We ran r2SCAN+rVV10 on an O atom (bonded to C, and to Si of the surface; one of 2 alike) of intact adsorbed CO2 on bare (0001) face of beta-Si3N4 (at a coverage of 0.67/nm²) (remark: the surface is metastable, as it has a lower form) and found that its d(O–C) is 1.34 Å, its d(O–Si_surf) is 1.77 Å and its height along the surface normal, measured from the adsorbate-free slab's topmost heavy atom is 1.1 Å.

When an O atom (in C6O6W; bonded to C, and to Hf of the surface) of reacted W(CO)6 (turned into C6H2NO6W (with NH2 from the slab, on Hf)) on aminated m-HfO2(001) (3.8 μ-NH2 nm⁻², 3.8 μ-OH nm⁻²) (at a coverage of 0.95/nm²) is calculated with r2SCAN+rVV10 (remark: the surface is metastable, as it has a lower form; other products may be lower), the d(O–C) is 1.17 Å, the d(O–Hf_surf) is 2.57 Å and the height along the surface normal, measured from the adsorbate-free slab's topmost heavy atom is 1.0 Å.